{"compound": "pair of bare Ru(0001) and, as its reference, amorphous HfO2 with 6.7 OH/nm²", "system": "initial uptake of tetrakis(dimethylamido)hafnium after the inhibitor 1,2,4-triazole (100 Pa; a layer with a one-molecule gap in each cell wherever it stays), precursor pressure of 10 Pa", "method": "transition-state theory on optB88-vdW//r²SCAN+rVV10 (no better than guessing on published processes)", "remark": "r2SCAN+rVV10 missed its lab check on sticking probabilities; first steps on ideal surfaces, not a film's selectivity; one patch of a glass that a learned potential made; this approach missed its lab check on selectivity; uptake on Ru(0001) is rough", "log10 of the Ru(0001)/HfO2 uptake rate ratio at 150 °C": 0.4}